| Crystal | Space group | Theory | ωp,mid/ωp,max (principal values) | Integrated solar absorptance A_sol of an optically flat surface [%] | Light transmittance τv of a layer of thickness 10 nm under daylight illumination [%] | Localized surface plasmon resonance quality factor −ε1/ε2 at 633 nm | Reflectance R at λ = 633 nm [%] | Difference in %R between polarizations (λ = 633 nm) [points] |
|---|---|---|---|---|---|---|---|---|
| Ta2Nb2AuC3 | P63/mmc | r2SCAN | 1 | 40 | 20 | 0.12 | 61 | 10 |